Calculated properties

DFT-HSE06 gives a neutral interstitial Li atom (Li(i)) in tetragonal AgBiW2O8 (space group I-4) (24-atom cell) a theoretical largest spacing between adjacent energy levels near the Fermi level of 3.460 eV and a theoretical energy gap between occupied and unoccupied states of 0.000 eV.
DFT-r2SCAN predicts that monoclinic MgTi5N6(010) surface (space group C2/m) (13.4 Å film) has a surface formation energy of 3.33 J/m^2.
DFT-PBEsol predicts that the (11-20) surface of Ti4C3O (space group R-3m) (4.6 Å film) has a N(E) within ~0.2 eV of EF of 0.377 states/eV per atom.
DFT-PBEsol gives the (100) surface of HfPTe (space group Immm) (10.8 Å film) a N(E) within ~0.2 eV of EF of 0.299 states/eV per atom.
SG4 predicts that a Lu substitutional on Ba (Lu(Ba)) in orthorhombic perovskite BaTiO3 (1 in 8) has a ΔE_sub of 0.34 eV.
r2SCAN+SOC gives rhombohedral Y4AuCu2Zn(10-10) surface (space group R-3m) (5.7 Å film) a workfunction of 3.25 eV.
DFT-r2SCAN gives a Cd substitutional on Sn (Cd(Sn)) in tetragonal WNi9Sn2 (space group P4/mmm) (1 in 8) a N(E) within ~0.4 eV of EF of 0.719 states/eV per atom.
WC predicts that an Au substitutional on Co (Au(Co)) in tetragonal TaCoCuAl (space group P4mm) (1 in 8) has a N(E) within ~0.4 eV of EF of 0.651 states/eV per atom.
vdW-DF-C09 predicts that a sheet of Mg2MnCl6 (space group C2/m) (1 layer) has an ionization potential of 6.34 eV.
DFT-r2SCAN predicts that a Pb substitutional on Bi (Pb(Bi)) in tetragonal AgBiF4 (space group I4_1md) (1 in 4) has a ΔE_sub of 0.97 eV.
DFT-r2SCAN predicts that tetragonal Ca2Zn4Ga3Al (space group P-4m2) has a N(E) within ~0.4 eV of EF of 0.318 states/eV per atom.
DFT-r2SCAN gives monoclinic FrRbO4(010) surface (space group C2/m) (6.4 Å film) a workfunction of 3.87 eV.
PET-MAD-S 1.6 (machine-learned potential) gives hexagonal ZrGe2 (space group P6_222) an E_f of -0.53 eV atom⁻¹.
DFT-PBEsol predicts that Nb2TiC3 (space group C2/m) has a bulk modulus K of 303 GPa.
DFT-r2SCAN gives a Si substitutional on Ga (Si(Ga)) (site 3 of 4) in orthorhombic In3Ga5P8 (space group Fmm2) (20% Si) a length of lattice vector a of 7.989 Å, a b-axis lattice constant of 8.035 Å, a c lattice constant of 21.87 Å, an average bond length at the dopant site (4 nearest neighbors) of 2.287 Å and a per-atom volume change ΔV/V0 of -0.915 %.
SevenNet-0 (machine-learned potential) predicts that Mg4MoW3N8 (space group Imm2) has an E_f of -0.78 eV atom⁻¹.